First-principles data

Compound, Space group, Case, Theory, Remark, Result
Fe₃Co₄, -, "(001) thin film, parent-cubic {100} orientation, thickness of about 10 Å, with replacement of the outermost cobalt by nickel", DFT-LDA, -, N(E) within ~0.2 eV of E_F 1.037 states/eV per atom; spin polarization around the Fermi energy -72.22 %; maximum site-projected spin moment 2.619 Bohr magnetons
Co₄PdNi (112̄0) surface, #156, 6.3-Å-thick slab, HSE06 hybrid DFT, "doubtful: the run may have ended in a false, metastable or unconverged electronic or spin state", N(E) within ~0.2 eV of E_F 0.184 states/eV per atom; spin polarization around the Fermi energy 18.65 %; maximum site-projected spin moment 2.233 Bohr magnetons
Nb₅Te₄ (101) surface, #87, 6.8-Å-thick slab, HSE06 hybrid DFT, -, N(E) within ~0.2 eV of E_F 0.369 states/eV per atom
Cr₂TeO₆, -, "(001) thin film, around 9 angstroms thick, outermost oxygen swapped out for selenium", DFT-LDA, -, N(E) within ~0.2 eV of E_F 0.478 states/eV per atom; spin polarization around the Fermi energy 23.81 %; maximum site-projected spin moment 2.540 Bohr magnetons
SrRh₂ (101̄0) surface, #194, 14.0-Å-thick slab, HSE06 hybrid DFT, -, N(E) within ~0.2 eV of E_F 0.668 states/eV per atom
U₂PtC₂ (110) surface, #139, 9.8-Å-thick slab, DFT-LDA, -, N(E) within ~0.2 eV of E_F 2.032 states/eV per atom; spin polarization around the Fermi energy 66.58 %; maximum site-projected spin moment 1.102 Bohr magnetons
CrGe, -, "(10-10) film, about 12 Å thick, with Pb for the outermost Ge", DFT-LDA, -, N(E) within ~0.2 eV of E_F 0.942 states/eV per atom; maximum site-projected spin moment 0.000 Bohr magnetons
MnIr₃ (111) surface, #221, 8.7-Å-thick slab, WC, -, N(E) within ~0.2 eV of E_F 1.212 states/eV per atom; spin polarization around the Fermi energy 13.31 %; maximum site-projected spin moment 3.369 Bohr magnetons